Simulation summary

According to HSE, TiCs3Br6 (C2/c, #15) has a largest magnitude of the magnetisation integrated over one Ti-centred atomic sphere of 0.88 μ_B.